First-principles data

We ran r2SCAN+rVV10 on the reaction SiPh(OMe)3 → C9H13O3Si* + H* (by C-H scission, with the H going to the surface's N; SiPh(OMe)3 = trimethoxy(phenyl)silane) on TiN (100), bare (1.16 nm² cell) (remark: this method missed its lab check on barriers; crowded by its periodic images) and found that its E_a from the adsorbed state is 1.42 eV.
When SO2 adsorbed on silicon (100)-(2×1) with one OH and one H on every dimer, the OH groups lined up on the same side of the row (coverage 0.85 per nm², intact) is calculated with ωB97M-V//r2SCAN+rVV10 (remark: not checked against measurements; at best metastable, as a reacted form is lower in r2SCAN+rVV10), the binding energy to the surface (negative if bound) is -0.53 eV.
When the gas-phase reaction MgCl(NEtMe) → MgCl + NEtMe is calculated with CCSD(T)//PBE0-D3(BJ) (remark: not checked against measurements), the bond strength as the dissociation enthalpy at T = 298 K is 294.0 kJ mol⁻¹.
When tris(dimethylamino)silane adsorbed on a-Si3N4 slab terminated by NH2 (4.3 nm⁻²) and NH (4.3 nm⁻²) (1.16 nm² cell) is calculated with r2SCAN+rVV10 (remark: not checked against measurements; one patch of a glass that a learned potential made; the reference surface relaxed to a lower form; the slab has a lower form), the energy change on adsorption of the intact molecule (negative if bound) is -0.80 eV.